DFT results

With DFT (PBE), we obtain for a sheet of PtS2 in P-3m1 (4 layers) an ionization potential (IP) of 5.31 eV.
Calculations on the point defect Va(Br)⁰ in CuAgBr₂ in P4̄m2, No. 115 (32-atom cell, from the pure elements) with r²SCAN+D3(BJ)-ATM yield a defect formation enthalpy ΔHf of 2.25 eV.